First-principles data

scalar-relativistic Hartree-Fock gives an isolated pair of neutral Ar and Mn atoms (lowest electronic state found, classical scattering by the repulsive part of the potential, by centre-of-mass energy) (remark: not checked against measurements) a momentum-transfer cross section (at 100 eV) of 3.42 Å², a momentum-transfer cross section (at 300 eV) of 1.89 Å², a momentum-transfer cross section (at 1000 eV) of 0.951 Å² and a momentum-transfer cross section (at 3000 eV) of 0.443 Å².
scalar-relativistic PBE0 predicts that the V–Br pair (neutral atoms, isolated) (lowest electronic state found, classical scattering by the repulsive part of the potential, by centre-of-mass energy) (remark: not checked against measurements) has a momentum-transfer cross section (at 100 eV) of 3.96 Å², a momentum-transfer cross section (at 300 eV) of 2.41 Å², a momentum-transfer cross section (at 1000 eV) of 1.22 Å² and a momentum-transfer cross section (at 3000 eV) of 0.603 Å².
scalar-relativistic PBE0 predicts that the N–Kr pair (neutral atoms, isolated) (lowest electronic state found, classical scattering by the repulsive part of the potential, by centre-of-mass energy) (remark: not checked against measurements) has a momentum-transfer cross section (at 100 eV) of 2.59 Å², a momentum-transfer cross section (at 300 eV) of 1.51 Å², a momentum-transfer cross section (at 1000 eV) of 0.688 Å² and a momentum-transfer cross section (at 3000 eV) of 0.300 Å².
scalar-relativistic PBE0 gives the H–Cu pair (neutral atoms, isolated) (lowest electronic state found, classical scattering by the repulsive part of the potential, by centre-of-mass energy) (remark: not checked against measurements) a momentum-transfer cross section (at 100 eV) of 0.712 Å², a momentum-transfer cross section (at 300 eV) of 0.340 Å², a momentum-transfer cross section (at 1000 eV) of 0.125 Å² and a momentum-transfer cross section (at 3000 eV) of 0.0379 Å².